Within hybrid DFT (HSE06), the P–vacancy complex (PSi–VO) in alpha-quartz silicon(IV) oxide (remark: P_Si–v_O(+3) may not be converged) is found to have a defect magnetic moment μ in the q = +3 state of 0 μB.

A (011) slab of CuNi2O8P2 in P2_1/c, no. 14 (Ni-terminated, with a half-occupied layer of O and O beneath) was studied in r2SCAN+U, where its surface energy σ equals 0.72 J/m2.

Within r2SCAN with HSE06 band edges, Ag-site Nd in α-AgMgSb (lattice site 4a (0 0 0.25), growth environment most favourable for its incorporation) (remark: further charges may be stable) is found to have a defect formation energy of the +2 charge state for EF at the valence band edge of 2.17 eV and a defect formation energy of the +1 charge state for EF at the valence band edge of 2.38 eV.

Within DFT (r2SCAN), α-La2O9W2 is found to have an energy above hull (E_hull) of 0.0 meV/atom, a cohesive energy of the solid of 6.83 eV/atom, a ρ of 7.47 g/cm3 and an E_form (SOC) of -3.025 eV/atom. Experimentally, it has a formation enthalpy of -3707 kJ/mol.

Within r2SCAN+rVV10, the (210) surface of PtPb3Bi in P42/mnm (ending in Pb over Pb and 2 Pb) is found to have a shift of the outer Pb atoms toward the vacuum, relative to the slab midplane of 0.34 angstrom.

A neutral B vacancy in CaB2C2 in I4/mcm (B-rich) was studied in DFT (r2SCAN), where its ΔEf equals 4.80 eV.

A random mixed crystal of LaxY1−xVO3 (x = 0.625) in P2_1/c, no. 14 was studied in r2SCAN+U, where its ΔHf equals -3.26 eV/atom.

Within hybrid DFT (HSE06), a (11-1) slab of CsO2Sb in C2/c, no. 15 (O-terminated, with Sb beneath, from the bulk band edges) is found to have an ionization potential of 5.29 eV.

Nb on Si's site in Cd2Si2AsP3 in C2 was studied in r2SCAN with HSE06 band edges, where its zero-phonon line energy E_ZPL for capture of an electron by the defect with charge +1 equals 1.14 eV, its lattice relaxation energy for electron capture by the +1 charge state equals 0.10 eV, its PL band maximum ħω_max for radiative capture of a CBM electron in charge state +1 equals 1.05 eV and its full width at half maximum of the emission band at room temperature for electron capture at charge +1 equals 0.17 eV.

Within DFT (r2SCAN), a (011) slab of CrMg5Rh6 in Immm, no. 71 (Mg-terminated, with Rh, Mg and Rh beneath and, on the other side, Rh-terminated, with Mg and Rh beneath) is found to have a mean surface excess energy per unit area of 1.88 J/m2 and a mean direction-averaged surface stress (tensile positive) of 1.1 N/m.

Cl on O's site in BiO2 in C2/c (site 8f at 0.18 0.44 0.66, in equilibrium with the phases into which the crystal would decompose) was studied in r2SCAN with HSE06 band edges (remark: further charges may be stable), where its defect formation energy of the +1 charge state for EF at the valence band edge equals 0.60 eV and its defect formation energy of the -1 charge state for EF at the valence band edge equals 4.88 eV.

Within hybrid DFT (HSE06), a (101) slab of Al2As3In in Cc, no. 9 (As-terminated, with InAl2As beneath, from the bulk band edges) is found to have a conduction band minimum below the vacuum level of 3.54 eV.